DFT (PBE) predicts that TiNb2CN2 (P-3m1, #164) has a length of lattice vector a of 3.102 Å and a c lattice constant of 7.618 Å.